Relaxed structures from a DFT study of a Si vacancy near the interface of HfO2/SiO2 on Si0.75Ge0.25(001) strained to Si

They can include metastable forms and reference structures, such as a clean host or a free molecule. Learned potentials proposed many of the starting structures, and made any amorphous part.

A periodic cell (Ge22H4Hf33O130Si99), relaxed in r2SCAN:
288
Lattice="10.8885 0 0 0 10.8885 0 1.0626 -0.3853 38.1647" pbc="T T T"
Si 9.051 9.527 0.024
O 2.86 2.773 0.059
O 8.349 8.112 0.11
Si 4.023 3.914 0.233
Si 4.021 9.114 0.237
Si 1.649 1.708 0.3
Si 7.256 6.902 0.445
Si 7.478 1.843 0.491
Si 9.171 3.562 0.515
Si 2.331 7.483 0.459
O 1.245 8.353 1.384
Ge 2.928 10.872 1.436
Si 5.663 2.803 1.616
Si 3.014 5.558 1.624
Ge 0.108 2.697 1.748
Ge 5.61 8.088 1.655
Si 8.389 0.087 1.758
Ge 8.438 5.405 1.816
Si 1.625 9.312 2.744
Si 4.308 1.333 2.884
Ge 1.521 4.219 2.995
Si 9.925 6.943 2.953
Ge 6.998 9.499 3.041
Si 6.977 4.065 3.121
Si 4.376 6.688 3.141
Si 9.827 1.242 3.179
Ge 2.898 2.669 4.3
Si 2.918 8.097 4.337
Si 0.266 10.605 4.309
Si 5.588 0 4.364
Si 8.361 2.646 4.423
Si 11.003 5.493 4.419
Ge 8.373 8.005 4.397
Si 5.673 5.361 4.54
Si 1.559 1.214 5.689
Si 6.98 1.297 5.739
Si 1.559 6.759 5.731
Si 9.726 9.418 5.74
Si 4.264 9.474 5.743
Si 4.243 3.998 5.765
Si 9.747 4.024 5.778
Si 7 6.744 5.873
Si 2.943 -0.033 7.127
Si 0.206 2.603 7.103
Ge 5.608 2.635 7.134
Ge 2.9 5.395 7.138
Ge 11.071 8.068 7.146
Ge 8.366 10.813 7.11
Si 8.404 5.386 7.176
Si 5.616 8.121 7.171
Si 9.73 1.291 8.51
Si 1.535 3.997 8.504
Ge 6.985 4.044 8.537
Si 4.286 6.743 8.544
Ge 1.555 9.495 8.522
Si 7.001 9.461 8.537
Si 4.277 1.287 8.561
Si 9.724 6.724 8.584
Si 11.028 -0.072 9.898
Si 5.682 -0.048 9.913
Ge 8.351 2.625 9.936
Si 2.941 2.715 9.882
Si 5.62 5.4 9.935
Si 11.094 5.356 9.919
Ge 2.94 8.106 9.948
Si 8.355 8.111 9.925
Si 1.544 1.324 11.121
Si 4.298 4.043 11.344
Si 9.694 4.043 11.269
Si 1.547 6.727 11.311
Si 6.976 6.762 11.275
Si 4.362 9.491 11.274
Si 9.686 9.473 11.34
Si 6.99 1.271 11.381
Ge 2.951 0.04 12.501
Ge 11.049 2.593 12.534
Si 5.654 2.666 12.749
Ge 8.329 5.412 12.681
Si 2.97 5.469 12.692
Ge 5.673 8.124 12.737
Si 11.086 8.109 12.668
Si 8.329 -0.09 12.787
Ge 1.552 4.011 13.873
Si 1.633 9.53 13.869
Si 4.278 1.272 14.069
Si 9.756 1.26 14.059
Si 9.733 6.789 14.072
Si 6.974 4.043 14.15
Si 4.225 6.851 14.181
Ge 7.024 9.46 14.337
Si 2.633 2.449 15.225
Si 10.912 5.154 15.223
Si 0.537 0.122 15.291
Si 8.703 2.916 15.313
Si 5.833 5.704 15.441
Si 3.247 8.715 15.352
Si 5.046 10.358 15.391
Si 8.245 7.779 15.621
O 1.565 1.317 15.736
O 9.81 4.045 15.797
O 7.062 6.689 15.888
H 0.792 5.762 16.33
O 3.055 3.26 16.571
O 8.167 2.158 16.663
O 11.18 10.202 16.706
H 5.287 -0.102 16.8
O 2.473 8.616 16.834
O 5.108 5.367 16.867
O 8.889 8.035 17.12
Si 1.269 9.329 17.683
Si 2.591 3.345 18.116
O 6.481 3.531 18.063
Si 7.862 2.691 18.157
O 1.069 3.946 18.24
O 10.025 5.878 18.165
Si 5.311 4.625 18.277
Si 9.78 7.469 18.36
O 11.215 8.215 18.384
O 2.676 1.867 18.741
O 9.23 3.435 18.658
O 3.825 4.181 18.791
Si 10.503 4.461 18.809
O 1.941 10.235 18.849
O 7.456 1.474 19.116
O 5.933 5.558 19.452
Si 2.049 0.732 19.684
O 9.006 7.724 19.796
O 11.438 1.264 20.048
O 6.659 10.069 20.152
Si 7.524 0.545 20.418
O 10.723 4.716 20.383
O 9.115 0.253 20.632
O 2.906 0.564 21.042
Si 6.376 5.186 20.966
Si 10.384 1.035 21.225
O 7.824 4.538 21.248
Si 9.196 7.992 21.387
Hf 5.991 8.799 21.477
O 5.277 4.157 21.611
O 6.369 6.66 21.67
O 7.056 1.23 21.798
O 3.25 5.764 21.845
O 10.36 8.961 21.756
Hf 9.712 4.471 21.99
O 10.027 2.422 22.068
O 4.138 8.241 22.065
O 9.322 6.584 22.248
O 7.851 8.567 22.213
O 2.838 3.152 22.334
O 1.541 7.7 22.329
Si 3.883 4.368 22.368
O 11.05 0.293 22.508
Si 3.005 7.191 22.548
O 5.395 10.282 22.738
Hf 3.128 1.046 22.946
O 11.282 4.826 23.315
Hf 0.686 9.246 23.292
Hf 7.572 6.643 23.493
O 2.577 9.964 23.461
Hf 6.568 0.87 23.686
O 4.89 1.971 23.731
O 1.584 1.831 23.913
O 3.835 4.598 24.03
O 6.456 5.022 23.997
Hf 10.429 1.562 24.124
O 8.85 4.881 24.121
O 8.4 2 24.169
O 3.339 7.212 24.224
O 5.871 7.628 24.204
Hf 1.831 3.846 24.348
Hf 4.435 9.205 24.286
O 11.453 7.849 24.833
Hf 10.422 6.054 24.895
O 8.717 7.472 24.945
O 10.626 10.624 24.9
O 6.206 10.174 25.055
O 3.701 0.366 25.214
Hf 7.495 3.626 25.179
Hf 5.025 5.941 25.163
O 10.992 3.094 25.433
O 1.369 5.503 25.637
O 6.567 1.699 25.7
Hf 4.526 2.232 25.864
O 2.704 3.041 26.086
O 5.579 4.035 26.114
Hf 2.15 7.338 26.184
O 3.704 8.799 26.191
O 6.684 6.311 26.494
O 3.752 6.046 26.699
O 8.593 9.803 26.682
O 9.782 6.032 26.773
Hf 6.814 -0.202 26.911
Hf 8.291 7.619 26.938
O 1.441 0.81 27.02
O 1.27 9.153 27.028
Hf 3.009 10.511 27.05
Hf 10.512 10.456 26.951
O 7.985 3.795 27.071
O 9.912 1.486 27.2
Hf 0.939 2.754 27.341
O 4.669 0.944 27.51
O 6.481 8.86 27.707
Hf 6.497 4.958 28.061
O 1.935 6.943 28.247
O 9.966 7.984 28.182
O 7.248 1.181 28.347
O 10.377 3.954 28.367
Hf 8.864 2.534 28.534
O 2.226 3.849 28.516
O 4.891 3.736 28.652
Hf 3.372 5.519 28.706
O 8.019 6.209 28.713
Hf 9.949 5.893 28.911
O 5.222 6.44 29.025
O 2.76 9.766 29.015
O 10.611 10.377 29.036
Hf 0.828 8.556 29.132
Hf 5.585 1.934 29.366
O 0.918 1.924 29.519
Hf 5.761 8.38 29.535
O 7.294 3.514 29.57
O 5.402 10.543 29.814
O 3.719 1.571 30.067
O 11.062 6.978 30.279
O 9.267 1.922 30.432
Hf 2.344 3.029 30.402
O 7.375 8.253 30.515
O 2.889 5.166 30.603
Hf 10.89 0.538 30.74
Hf 3.593 10.424 30.657
O 9.548 4.706 30.918
O 4.389 8.52 31.024
O 0.918 9.404 31.041
O 5.842 2.555 31.402
Hf 7.926 3.284 31.556
O 1.938 0.922 31.753
O 1.06 3.72 31.876
Si 10.578 4.54 32.143
Si 7.71 8.431 32.084
O 7.054 4.967 32.233
O 3.499 3.436 32.285
O 9.164 7.849 32.338
Hf 11.161 7.893 32.268
O 9.873 0.143 32.431
O 2.389 7.251 32.437
O 7.465 9.977 32.47
Si 4.837 2.644 32.687
Hf 2.522 5.234 32.727
O 7.79 1.74 32.786
O 11.238 5.847 32.825
O 3.203 9.894 32.805
O 6.493 7.62 32.902
O 4.263 1.16 33.047
Si 8.4 0.283 33.073
Si 2.746 0.525 33.132
O 4.707 5.995 33.138
Hf 4.068 8.022 33.072
O 9.74 3.618 33.227
Si 6.36 5.971 33.255
O 5.46 3.353 34.019
O 11.115 8.811 34.036
O 1.921 0.81 34.452
O 8.254 0.095 34.698
O 2.493 5.422 34.71
O 7.163 5.855 34.671
Si 9.982 3.46 34.885
O 3.415 7.874 34.949
O 11.522 2.927 35.199
O 8.796 2.529 35.434
O 9.648 4.946 35.416
O 9.202 7.494 35.373
Si 10.668 8.218 35.448
O 3.482 2.59 35.466
Si 5.114 2.837 35.545
Si 1.96 1.985 35.579
Si 8.473 6.063 35.619
Si 7.807 1.263 35.721
O 6.198 1.607 35.697
Si 2.464 6.744 35.656
O 11.799 7.169 35.888
O 10.602 9.361 36.672
O 5.423 3.844 36.788
O 1.875 1.267 37.024
H 5.639 8.997 37.046
O 7.896 5.961 37.129
O 8.152 0.756 37.211
O 2.922 6.488 37.19
H 10.712 3.575 37.341

A periodic cell (Ge22H4Hf33O130Si99, charge -1, net moment 1 μB), relaxed in r2SCAN:
288
Lattice="10.8885 0 0 0 10.8885 0 1.0626 -0.3853 38.1647" pbc="T T T"
Si 9.603 8.646 0.008
O 2.803 2.715 0.089
Si 3.917 3.912 0.231
O 0.174 7.87 0.165
Si 7.594 7.22 0.346
Si 3.955 9.424 0.262
Si 1.548 1.698 0.376
Si 7.479 1.84 0.546
Si 9.102 3.658 0.537
O 9.497 9.974 0.95
Si 2.76 5.672 1.426
Ge 5.691 8.273 1.475
Si 5.609 2.853 1.633
Ge 2.659 10.846 1.656
Si 8.494 0.102 1.81
Ge 10.909 2.778 1.779
Ge 8.45 5.578 1.817
Si 4.193 1.403 2.926
Si 4.245 6.894 2.892
Ge 1.466 4.31 2.969
Si 1.246 9.363 3.043
Ge 6.94 9.673 3.026
Si 6.912 4.226 3.084
Si 9.974 7.103 3.06
Si 9.738 1.391 3.279
Ge 2.862 2.819 4.327
Si 2.88 8.26 4.324
Si 5.532 0.122 4.391
Si 8.288 2.836 4.444
Si 5.54 5.567 4.4
Ge 8.349 8.229 4.402
Si 0.223 -0.005 4.524
Si 0.154 5.604 4.468
Si 6.926 1.449 5.747
Si 4.212 4.183 5.74
Si 1.537 1.447 5.812
Si 9.69 4.188 5.801
Si 1.582 6.897 5.759
Si 6.936 6.89 5.794
Si 4.224 9.599 5.766
Si 9.668 9.608 5.823
Ge 5.558 2.799 7.125
Ge 11.042 8.205 7.15
Si 2.917 0.11 7.162
Ge 8.294 0.093 7.165
Si 11.047 2.805 7.17
Ge 2.886 5.532 7.176
Si 8.332 5.552 7.159
Si 5.6 8.261 7.169
Si 9.691 1.445 8.543
Ge 6.949 4.185 8.54
Ge 1.52 9.63 8.54
Si 4.251 1.437 8.576
Si 1.504 4.166 8.554
Si 4.28 6.881 8.56
Si 9.677 6.869 8.581
Si 6.955 9.599 8.568
Si 5.641 0.091 9.938
Si 10.989 0.061 9.916
Si 2.905 2.848 9.903
Si 11.046 5.512 9.942
Si 8.324 8.251 9.94
Ge 8.31 2.769 9.958
Si 5.594 5.53 9.957
Ge 2.913 8.236 9.958
Si 1.513 1.449 11.136
Si 9.664 4.175 11.289
Si 1.514 6.864 11.33
Si 6.955 6.889 11.291
Si 4.328 9.617 11.293
Si 6.959 1.399 11.401
Si 4.268 4.167 11.36
Si 9.653 9.601 11.361
Ge 2.914 0.157 12.515
Ge 11.019 2.714 12.549
Ge 8.301 5.535 12.7
Si 2.932 5.584 12.706
Si 11.053 8.235 12.69
Si 8.296 0.031 12.808
Si 5.618 2.783 12.767
Ge 5.645 8.243 12.755
Ge 1.528 4.117 13.898
Si 1.609 9.642 13.886
Si 4.251 1.374 14.081
Si 9.738 1.367 14.073
Si 9.71 6.898 14.093
Si 6.954 4.149 14.16
Si 4.205 6.947 14.192
Ge 6.999 9.572 14.364
Si 2.608 2.54 15.238
Si 10.883 5.256 15.244
Si 0.514 0.22 15.312
Si 8.68 3.016 15.322
Si 3.224 8.803 15.353
Si 5.013 10.459 15.41
Si 5.813 5.792 15.456
Si 8.217 7.874 15.64
O 1.533 1.421 15.77
O 9.78 4.149 15.823
O 7.02 6.798 15.911
H 0.761 5.863 16.355
O 3.057 3.329 16.59
O 8.137 2.236 16.659
O 11.157 10.284 16.724
H 5.238 0.005 16.821
O 2.435 8.665 16.825
O 5.117 5.407 16.886
O 8.866 8.09 17.147
Si 1.244 9.385 17.679
Si 2.583 3.395 18.13
O 6.444 3.532 18.119
Si 7.845 2.72 18.17
O 1.053 3.979 18.241
O 10.021 5.922 18.187
Si 5.299 4.66 18.294
Si 9.764 7.512 18.372
O 11.19 8.276 18.393
O 9.211 3.475 18.665
O 2.684 1.918 18.76
O 3.807 4.242 18.813
Si 10.49 4.494 18.814
O 1.949 10.275 18.838
O 7.483 1.473 19.112
O 5.939 5.589 19.466
Si 2.068 0.761 19.684
O 8.989 7.737 19.813
O 0.569 1.281 20.062
O 6.684 10.051 20.141
Si 7.547 0.53 20.407
O 10.727 4.723 20.39
O 9.14 0.232 20.615
O 2.935 0.556 21.031
Si 6.397 5.171 20.966
Si 10.4 1.014 21.226
O 7.84 4.51 21.234
Si 9.198 7.971 21.405
Hf 6.018 8.774 21.464
O 5.299 4.132 21.596
O 6.401 6.637 21.688
O 7.081 1.198 21.796
O 3.266 5.726 21.828
O 10.375 8.924 21.767
Hf 9.724 4.439 21.995
O 10.039 2.393 22.077
O 4.173 8.196 22.063
O 7.861 8.555 22.237
O 2.866 3.11 22.329
O 9.326 6.556 22.252
O 1.57 7.67 22.308
Si 3.904 4.333 22.354
O 11.062 0.254 22.499
Si 3.03 7.151 22.537
O 5.407 10.248 22.726
Hf 3.164 0.999 22.942
O 11.307 4.781 23.311
Hf 0.711 9.202 23.292
O 2.602 9.923 23.447
Hf 7.591 6.602 23.51
Hf 6.595 0.82 23.685
O 4.918 1.925 23.74
O 1.61 1.776 23.898
O 3.856 4.564 24.013
O 6.486 4.967 23.985
Hf 10.453 1.504 24.127
O 8.875 4.829 24.117
O 8.425 1.943 24.169
O 3.361 7.166 24.211
O 5.895 7.573 24.227
Hf 1.862 3.79 24.338
Hf 4.46 9.156 24.281
O 11.483 7.785 24.818
Hf 10.448 5.994 24.898
O 10.653 10.56 24.892
O 8.749 7.413 24.96
O 6.248 10.11 25.033
O 3.743 0.293 25.209
Hf 7.52 3.567 25.18
Hf 5.057 5.876 25.159
O 11.021 3.034 25.424
O 1.399 5.439 25.63
O 6.597 1.629 25.7
Hf 4.56 2.155 25.881
O 2.736 2.969 26.063
O 5.605 3.963 26.095
Hf 2.186 7.269 26.168
O 3.74 8.73 26.184
O 6.726 6.213 26.492
O 3.781 5.967 26.679
O 8.624 9.721 26.684
O 9.809 5.942 26.773
Hf 10.54 10.377 26.949
Hf 6.84 10.599 26.902
O 1.476 0.729 27.002
Hf 8.317 7.536 26.955
O 1.298 9.072 27.015
O 8.013 3.705 27.071
Hf 3.042 10.43 27.056
O 9.942 1.406 27.181
Hf 0.965 2.668 27.328
O 4.711 0.841 27.506
O 6.505 8.771 27.694
Hf 6.53 4.861 28.068
O 1.994 6.871 28.226
O 9.989 7.89 28.187
O 7.286 1.079 28.343
O 10.408 3.855 28.354
Hf 8.895 2.437 28.538
O 2.258 3.753 28.488
O 4.927 3.618 28.628
Hf 3.4 5.426 28.687
O 8.044 6.116 28.719
Hf 9.976 5.789 28.915
O 5.249 6.338 29.01
O 2.801 9.676 29.004
O 10.642 10.285 29.026
Hf 0.864 8.46 29.111
Hf 5.621 1.821 29.374
O 0.95 1.816 29.507
Hf 5.775 8.292 29.529
O 7.328 3.41 29.571
O 5.43 10.446 29.822
O 3.746 1.456 30.049
O 11.141 6.852 30.233
O 9.304 1.813 30.425
Hf 2.383 2.921 30.375
O 7.384 8.165 30.503
O 2.928 5.045 30.573
Hf 10.927 0.431 30.749
Hf 3.613 10.315 30.673
O 9.595 4.595 30.892
O 4.411 8.415 31.014
O 0.972 9.294 31.011
O 5.879 2.428 31.401
Hf 7.971 3.155 31.57
O 1.97 0.784 31.757
O 1.096 3.579 31.849
Si 10.623 4.413 32.118
Si 7.771 8.306 32.068
O 3.539 3.302 32.237
O 7.122 4.836 32.246
O 9.243 7.735 32.217
Hf 11.237 7.764 32.234
O 9.913 0.059 32.442
O 2.442 7.113 32.421
O 7.534 9.841 32.491
Si 4.862 2.511 32.683
Hf 2.575 5.094 32.706
O 7.814 1.608 32.781
O 11.301 5.712 32.789
O 3.228 9.758 32.825
O 6.577 7.482 32.899
O 4.28 1.026 33.031
Si 8.44 0.163 33.107
O 4.761 5.87 33.065
Hf 4.11 7.886 33.082
Si 2.763 0.389 33.152
O 9.769 3.496 33.194
Si 6.403 5.839 33.254
O 5.456 3.229 34.015
O 11.195 8.74 33.95
O 1.932 0.678 34.467
O 8.26 -0.013 34.727
O 2.655 5.134 34.683
O 7.136 5.699 34.705
Si 9.997 3.338 34.867
O 3.479 7.622 34.929
O 9.248 7.326 35.032
O 11.534 2.81 35.182
Si 10.726 7.987 35.286
O 8.811 2.407 35.391
O 9.634 4.81 35.395
O 3.493 2.426 35.467
Si 8.511 5.984 35.548
O 11.807 6.808 35.517
Si 1.959 1.859 35.598
Si 5.111 2.726 35.553
Si 2.512 6.468 35.632
O 6.215 1.519 35.709
Si 7.822 1.164 35.754
O 10.643 8.865 36.64
O 5.368 3.769 36.774
O 1.83 1.201 37.061
O 8.107 6.152 37.094
H 5.555 9.714 37.21
O 8.167 0.741 37.26
H 10.681 3.624 37.358
O 3.885 7.961 37.921
Si 2.724 6.814 37.988

A periodic cell (Ge22H4Hf33O130Si99), relaxed in r2SCAN:
288
Lattice="10.8885 0 0 0 10.8885 0 1.0626 -0.3853 38.1647" pbc="T T T"
Si 9.815 9.093 0.088
O 2.828 2.659 0.155
O 8.593 8.028 0.202
Si 3.921 3.885 0.263
Si 1.857 7.495 0.252
O 0.388 8.318 0.319
Si 3.648 9.075 0.314
Si 1.527 1.689 0.359
Si 7.339 7 0.417
Si 7.532 1.736 0.523
Si 9.108 3.591 0.551
Ge 5.522 8.131 1.518
Si 5.634 2.738 1.635
Si 2.792 5.636 1.591
Ge 2.555 10.735 1.619
Si 8.676 10.799 1.592
Ge 10.92 2.737 1.812
Ge 8.436 5.483 1.847
Si 4.172 1.28 2.914
Ge 6.988 9.59 2.876
Ge 1.484 4.226 3.036
Si 6.943 4.087 3.141
Si 4.269 6.761 3.053
Si 9.749 1.236 3.203
Si 9.987 7.04 3.171
Si 1.218 9.24 3.18
Si 5.577 0.008 4.331
Ge 2.878 2.705 4.35
Si 8.318 2.673 4.442
Si 2.884 8.124 4.421
Ge 8.312 8.193 4.402
Si 5.596 5.437 4.481
Si 0.178 5.506 4.539
Si 0.176 10.799 4.581
Si 1.552 1.347 5.834
Si 6.923 1.333 5.751
Si 4.222 4.067 5.779
Si 9.685 4.065 5.815
Si 6.972 6.793 5.827
Si 4.261 9.523 5.766
Si 1.576 6.798 5.851
Si 9.636 9.518 5.871
Ge 5.572 2.688 7.148
Si 2.942 0.017 7.175
Ge 8.274 0.007 7.206
Si 11.059 2.71 7.191
Ge 2.904 5.423 7.222
Si 8.354 5.449 7.186
Ge 11.026 8.122 7.196
Si 5.613 8.168 7.183
Si 4.259 1.346 8.603
Si 9.692 1.362 8.562
Si 1.51 4.067 8.587
Ge 6.953 4.092 8.557
Si 4.294 6.793 8.581
Si 9.681 6.77 8.618
Ge 1.532 9.548 8.554
Si 6.948 9.507 8.601
Si 11.002 -0.017 9.929
Si 2.916 2.759 9.931
Si 5.642 0.005 9.966
Ge 8.318 2.69 9.979
Si 5.606 5.445 9.976
Si 11.057 5.423 9.971
Ge 2.923 8.154 9.971
Si 8.324 8.16 9.965
Si 1.518 1.367 11.16
Si 9.666 4.095 11.313
Si 1.526 6.784 11.344
Si 6.957 6.805 11.317
Si 4.327 9.538 11.315
Si 6.966 1.321 11.419
Si 4.277 4.089 11.38
Si 9.662 9.523 11.37
Ge 2.917 0.08 12.539
Ge 11.024 2.637 12.566
Si 2.944 5.513 12.721
Ge 8.306 5.457 12.724
Si 11.064 8.162 12.699
Si 8.306 -0.044 12.818
Si 5.629 2.709 12.786
Ge 5.648 8.17 12.768
Ge 1.532 4.05 13.902
Si 1.609 9.572 13.907
Si 4.256 1.306 14.098
Si 9.739 1.297 14.088
Si 9.717 6.831 14.1
Si 6.954 4.081 14.184
Si 4.205 6.888 14.205
Ge 7.003 9.502 14.368
Si 2.614 2.484 15.248
Si 0.517 0.16 15.329
Si 8.687 2.952 15.338
Si 10.895 5.194 15.251
Si 3.228 8.745 15.376
Si 5.023 10.394 15.423
Si 5.812 5.74 15.466
Si 8.226 7.815 15.643
O 1.54 1.362 15.768
O 9.792 4.085 15.818
O 7.038 6.73 15.906
H 0.782 5.801 16.354
O 3.055 3.294 16.585
O 8.157 2.178 16.677
O 11.164 10.233 16.74
H 5.262 -0.063 16.831
O 5.085 5.399 16.886
O 2.45 8.628 16.85
O 8.877 8.058 17.137
Si 1.254 9.345 17.706
Si 2.588 3.362 18.131
O 6.473 3.558 18.061
Si 7.849 2.711 18.173
O 1.062 3.955 18.243
O 10.015 5.889 18.167
Si 5.301 4.647 18.291
Si 9.768 7.478 18.372
O 11.199 8.229 18.401
O 2.685 1.878 18.738
O 9.224 3.446 18.669
O 3.819 4.199 18.811
Si 10.498 4.473 18.815
O 1.943 10.244 18.863
O 7.429 1.496 19.127
O 5.933 5.581 19.456
Si 2.064 0.745 19.69
O 8.985 7.721 19.801
O 0.568 1.284 20.053
O 6.672 10.064 20.14
Si 7.533 0.541 20.41
O 10.731 4.731 20.384
O 9.131 0.259 20.585
O 2.929 0.565 21.038
Si 6.39 5.191 20.963
Si 10.388 1.035 21.212
O 7.836 4.535 21.228
Si 9.198 7.989 21.389
Hf 6.005 8.798 21.472
O 5.292 4.154 21.596
O 6.391 6.662 21.67
O 10.373 8.951 21.732
O 7.085 1.207 21.803
O 3.259 5.755 21.819
Hf 9.718 4.463 21.988
O 4.152 8.23 22.04
O 10.028 2.417 22.058
O 9.33 6.581 22.246
O 7.862 8.573 22.221
O 2.857 3.139 22.323
Si 3.895 4.362 22.348
O 1.554 7.694 22.303
O 11.038 0.279 22.492
Si 3.017 7.182 22.524
O 5.393 10.281 22.728
Hf 3.156 1.032 22.946
O 11.297 4.814 23.299
Hf 0.696 9.233 23.275
O 2.586 9.952 23.445
Hf 7.587 6.638 23.493
Hf 6.583 0.852 23.688
O 4.913 1.966 23.735
O 1.594 1.811 23.887
O 3.846 4.598 24.006
O 6.475 5.007 23.972
Hf 10.439 1.54 24.113
O 8.865 4.866 24.109
O 8.413 1.985 24.161
O 3.351 7.204 24.199
O 5.884 7.617 24.195
Hf 1.849 3.826 24.326
Hf 4.443 9.193 24.274
O 11.469 7.827 24.809
Hf 10.439 6.034 24.884
O 8.74 7.458 24.94
O 10.637 10.6 24.884
O 6.226 10.15 25.04
Hf 5.045 5.923 25.137
O 3.723 0.343 25.196
Hf 7.51 3.609 25.166
O 11.007 3.076 25.411
O 1.388 5.481 25.619
O 6.588 1.673 25.7
Hf 4.549 2.206 25.87
O 2.723 3.013 26.054
O 5.595 4.013 26.085
Hf 2.166 7.318 26.157
O 3.722 8.776 26.177
O 6.712 6.271 26.47
O 3.769 6.023 26.662
O 8.607 9.778 26.672
O 9.798 5.997 26.759
Hf 6.823 -0.233 26.902
Hf 8.307 7.592 26.93
Hf 10.525 10.427 26.938
O 1.457 0.781 26.99
O 1.284 9.124 27.008
Hf 3.023 10.482 27.039
O 8.004 3.76 27.058
O 9.928 1.459 27.178
Hf 0.949 2.721 27.311
O 4.695 0.894 27.497
O 6.499 8.817 27.684
Hf 6.519 4.92 28.043
O 1.963 6.915 28.218
O 9.98 7.951 28.166
O 7.274 1.141 28.34
O 10.397 3.917 28.351
Hf 8.885 2.498 28.526
O 2.248 3.805 28.473
O 4.916 3.675 28.609
Hf 3.39 5.481 28.652
O 8.031 6.178 28.699
Hf 9.963 5.856 28.896
O 5.24 6.394 28.994
O 2.772 9.737 28.996
O 10.625 10.342 29.019
Hf 0.844 8.52 29.11
Hf 5.614 1.89 29.36
O 0.939 1.873 29.492
Hf 5.788 8.337 29.514
O 7.309 3.473 29.559
O 5.425 10.496 29.798
O 3.743 1.517 30.043
O 11.093 6.933 30.246
O 9.29 1.884 30.42
Hf 2.371 2.977 30.353
O 2.928 5.111 30.542
O 7.403 8.23 30.496
Hf 3.612 10.379 30.642
Hf 10.912 0.497 30.732
O 9.559 4.669 30.889
O 4.402 8.47 30.982
O 0.937 9.365 31.017
O 5.86 2.513 31.401
Hf 7.947 3.24 31.549
O 1.958 0.869 31.745
O 1.073 3.679 31.808
Si 10.596 4.496 32.107
Si 7.747 8.403 32.065
O 3.515 3.38 32.229
O 7.108 4.92 32.249
O 9.201 7.819 32.31
Hf 11.197 7.853 32.25
O 9.901 0.119 32.429
O 2.418 7.201 32.381
O 7.501 9.945 32.462
Hf 2.535 5.179 32.626
Si 4.844 2.603 32.682
O 7.81 1.704 32.779
O 11.266 5.799 32.782
O 3.237 9.845 32.789
O 6.533 7.589 32.879
Hf 4.103 7.96 33.025
Si 8.427 0.251 33.077
Si 2.76 0.47 33.129
O 4.269 1.122 33.052
O 4.759 5.953 33.077
O 9.771 3.569 33.197
Si 6.404 5.942 33.246
O 5.429 3.318 34.028
O 11.192 8.774 34.002
O 1.928 0.742 34.453
O 2.576 5.242 34.596
O 8.267 0.073 34.7
O 7.197 5.852 34.673
Si 9.991 3.422 34.861
O 3.447 7.748 34.884
O 11.516 2.866 35.198
O 9.278 7.475 35.333
O 8.79 2.513 35.411
O 9.671 4.912 35.382
Si 10.777 8.143 35.416
O 3.471 2.498 35.498
Si 2.513 6.566 35.521
Si 1.942 1.916 35.586
Si 5.093 2.784 35.552
Si 8.531 6.062 35.595
Si 7.814 1.243 35.721
O 6.203 1.579 35.693
O 11.842 6.962 35.703
O 10.857 9.182 36.682
O 5.35 3.777 36.822
O 3.007 6.248 37.031
O 1.818 1.238 37.052
O 7.996 5.996 37.124
H 5.09 9.158 37.115
O 8.153 0.767 37.216
H 10.688 3.589 37.384
